Computed values

compound	system	method	shortest distance from the molecule's Mo to the surface's O [Å]	shortest distance from the molecule's O to the surface's Co [Å]	h(Mo) of the precursor above the uppermost heavy atom of the unperturbed layer [Å]	net Bader charge of the adsorbed molecule [e]
wurtzite CoO(0001) with 5.7 bridging OH per nm² (a model of cobalt's native oxide)	MoO2Cl2 adsorbed on a full inhibitor layer of 3-hexyne (bound by hexyne + H* → C6H11*; 2.8 per nm²), less one molecule per cell,, 1.40 nm² cell	r2SCAN+rVV10	2.08	1.88	-2.3	-0.33